{"compound": "GeSiC", "space_group": "I41md, tetragonal", "system": "(100) surface plane, slab thickness = 10.0 Å", "method": "r2SCAN+SOC", "density of states within about 0.2 eV of the Fermi energy [states/eV per atom]": 0.251}
{"compound": "Zr3Fe2Ir", "space_group": "P4/mmm, tetragonal", "method": "SOGGA", "density of states within about 0.2 eV of the Fermi energy [states/eV per atom]": 0.642, "DOS spin polarization near EF [%]": 43.62, "maximum local spin moment [μ_B]": 0.965}
{"compound": "La2PdGa10", "system": "film, in (101) orientation,, roughly 13 angstroms thick, using the ordered phase's crystallographic axes, outermost gallium atoms replaced by germanium", "method": "HSE12s", "density of states within about 0.2 eV of the Fermi energy [states/eV per atom]": 0.265}
{"compound": "BaIr4In6", "system": "film, in (001) orientation,, roughly 10 angstroms thick, using the ordered phase's crystallographic axes, outermost indium atoms replaced by gallium", "method": "mBEEF", "density of states within about 0.2 eV of the Fermi energy [states/eV per atom]": 0.641}
{"compound": "MnRh5Cu2", "space_group": "I4/mmm, tetragonal", "system": "(100) surface plane, slab thickness = 5.6 Å", "method": "DFT (r2SCAN)", "density of states within about 0.2 eV of the Fermi energy [states/eV per atom]": 1.252, "DOS spin polarization near EF [%]": 25.84, "maximum local spin moment [μ_B]": 4.152}
{"compound": "HfPt2", "space_group": "I4/mmm, tetragonal", "system": "(001) surface plane, slab thickness = 13.0 Å", "method": "DFT-PBEsol", "density of states within about 0.2 eV of the Fermi energy [states/eV per atom]": 0.559}
{"compound": "ScNi2P2", "space_group": "I4/mmm, tetragonal", "system": "(100) surface plane, slab thickness = 5.6 Å", "method": "mTASK", "density of states within about 0.2 eV of the Fermi energy [states/eV per atom]": 0.571}
{"compound": "Pd3CuGa2", "space_group": "P4/mmm, tetragonal", "system": "(110) surface plane, slab thickness = 8.9 Å", "method": "hybrid DFT (HSE06)", "density of states within about 0.2 eV of the Fermi energy [states/eV per atom]": 0.295}
{"compound": "Co3AuSn2", "space_group": "P-3m1, trigonal", "system": "(10-10) surface plane, slab thickness = 14.9 Å", "method": "DFT (LDA)", "density of states within about 0.2 eV of the Fermi energy [states/eV per atom]": 1.136, "DOS spin polarization near EF [%]": -34.97, "maximum local spin moment [μ_B]": 1.387}
{"compound": "Ti5Ru4Ga", "space_group": "P4/mmm, tetragonal", "system": "(110) surface plane, slab thickness = 6.5 Å", "method": "DFT (r2SCAN)", "density of states within about 0.2 eV of the Fermi energy [states/eV per atom]": 0.834}
{"compound": "Ru2Co2NiAl5", "space_group": "R-3m, rhombohedral", "system": "(11-20) surface plane, slab thickness = 4.1 Å", "method": "DFT-PBEsol", "density of states within about 0.2 eV of the Fermi energy [states/eV per atom]": 1.032, "DOS spin polarization near EF [%]": -36.95, "maximum local spin moment [μ_B]": 1.139}
{"compound": "AgCu2Al2", "space_group": "P4/mbm, tetragonal", "system": "(101) surface plane, slab thickness = 10.3 Å", "method": "r2SCAN+rVV10+SOC", "density of states within about 0.2 eV of the Fermi energy [states/eV per atom]": 0.309}
{"compound": "MgYSc4", "space_group": "P4/mmm, tetragonal", "method": "MS1", "density of states within about 0.2 eV of the Fermi energy [states/eV per atom]": 1.533}
{"compound": "RuIrPd", "space_group": "P3m1, trigonal", "system": "(11-20) surface plane, slab thickness = 5.4 Å", "method": "hybrid DFT (HSE06)", "density of states within about 0.2 eV of the Fermi energy [states/eV per atom]": 0.821}
{"compound": "Ta4Ru", "space_group": "I4/m, tetragonal", "system": "(110) surface plane, slab thickness = 15.3 Å", "method": "DFT (r2SCAN)", "density of states within about 0.2 eV of the Fermi energy [states/eV per atom]": 0.890}
{"compound": "Ti3B3N", "space_group": "Cmcm", "system": "(001) surface, 4.5 Å film", "method": "DFT-PBEsol", "density of states within about 0.2 eV of the Fermi energy [states/eV per atom]": 0.573}
{"compound": "Ir3Rh", "space_group": "I4/mmm, tetragonal", "system": "(100) surface plane, slab thickness = 3.8 Å", "method": "hybrid DFT (HSE06)", "density of states within about 0.2 eV of the Fermi energy [states/eV per atom]": 1.257}
{"compound": "Ir3Zn7", "space_group": "C2/m, monoclinic", "system": "(010) surface plane, slab thickness = 7.7 Å", "method": "hybrid DFT (HSE06)", "density of states within about 0.2 eV of the Fermi energy [states/eV per atom]": 0.250}
{"compound": "AuAg4", "space_group": "I4/mmm, tetragonal", "system": "(101) surface plane, slab thickness = 8.5 Å", "method": "r2SCAN+SOC", "density of states within about 0.2 eV of the Fermi energy [states/eV per atom]": 0.294}
{"compound": "Hf2ZrIn3", "system": "film, in (010) orientation,, thickness ≈ 13 Å, indexed as {110} in the underlying tetragonal cell, Ga substituted for the outermost In", "method": "hybrid DFT (HSE06)", "density of states within about 0.2 eV of the Fermi energy [states/eV per atom]": 0.533}
{"compound": "Sc5RhPd4", "space_group": "P4/mmm, tetragonal", "system": "(110) surface plane, slab thickness = 9.2 Å", "method": "DFT (r2SCAN)", "remark": "doubtful: the average over energy may be far from the value at the Fermi level itself, and can even change the other way", "density of states within about 0.2 eV of the Fermi energy [states/eV per atom]": 0.534}
{"compound": "NbSe5", "space_group": "Cmcm, orthorhombic", "system": "2D sheet, 1 layer thick", "method": "HSE06+D3(BJ)", "density of states within about 0.2 eV of the Fermi energy [states/eV per atom]": 0.209}
{"compound": "Ba2YS3", "system": "(10-10) film, about 14 Å thick (on the ordered crystal's own axes), with Sr for the outermost Ba", "method": "BLYP", "density of states within about 0.2 eV of the Fermi energy [states/eV per atom]": 0.317}
{"compound": "Rh3CuGa4", "space_group": "I4/mmm, tetragonal", "method": "vdW-DF3-opt2", "density of states within about 0.2 eV of the Fermi energy [states/eV per atom]": 0.319}